Simulation summary

## Rb2Ag2TiSe4 (#21)
r2SCAN+rVV10 results
hole effective mass mh* harmonically averaged over directions: 0.723 m₀

## LaHI2 (#160)
TASK results
hole effective mass mh* harmonically averaged over directions: 1.503 m₀

## Sb2Ga2S5Se (C2)
DFT-LDA results
hole effective mass mh* harmonically averaged over directions: 0.662 m₀

## ZnSeSC2O6F6 (R3)
rVV10 results
remark: doubtful
hole effective mass mh* harmonically averaged over directions: 3.008 m₀

## Na2Li4AcScP4 (#12)
r2SCAN+rVV10 results
hole effective mass mh* harmonically averaged over directions: 0.389 m₀

## CsScS2 (#166)
GGA-PBEsol results
hole effective mass mh* harmonically averaged over directions: 0.481 m₀
G_Hill: 31.39 GPa
E_VRH: 78.15 GPa
single-crystal elastic constant C11: 91.22 GPa
single-crystal elastic constant C12: 26.59 GPa

## KLiTe (#187)
TASK results
hole effective mass mh* harmonically averaged over directions: 0.848 m₀

## Li2CdSiSe2STe (#8)
GGA-PBEsol results
remark: doubtful
hole effective mass mh* harmonically averaged over directions: 1.113 m₀

## In3Ga2Sb3Te3 (Pmm2)
HISS results
hole effective mass mh* harmonically averaged over directions: 0.403 m₀
excess enthalpy over a mechanical mixture of Pmm2 Ga5Sb3Te3 and Pmm2 In5Sb3Te3: 4.388 meV per atom

## Ba2Ag5BiSe2S4 (#12)
GGA-PBEsol results
hole effective mass mh* harmonically averaged over directions: 0.957 m₀
G_Hill: 17.74 GPa
E_VRH: 48.26 GPa
max. Γ phonon freq. (computed cell): 305.6 cm⁻¹
excess enthalpy over a mechanical mixture of C2/m Ba2Ag5BiS6 and C2/m Ba2Ag5BiSe6: 3.303 meV per atom
Hill-averaged Poisson ratio: 0.360

## ScGaAlN3 (#44)
DFT-LDA results
hole effective mass mh* harmonically averaged over directions: 0.497 m₀

## KAgZn3S3O (#8)
GGA-PBEsol results
remark: doubtful
hole effective mass mh* harmonically averaged over directions: 1.026 m₀

## CsMgCuSe2 (#67)
MS-B86bl results
remark: doubtful
hole effective mass mh* harmonically averaged over directions: 1.259 m₀

## Mg3ZnHg2O6 (#6)
r2SCAN+D3(BJ)-ATM results
remark: doubtful
hole effective mass mh* harmonically averaged over directions: 1.979 m₀

## Ag2ZnSiS3Se (#8)
r²SCAN results
remark: doubtful
hole effective mass mh* harmonically averaged over directions: 0.906 m₀

## rosiaite-type CaSb2O6, -1.5% biaxial strain in the (0001) plane
GGA-PBEsol results
remark: doubtful
hole effective mass mh* harmonically averaged over directions: 3.369 m₀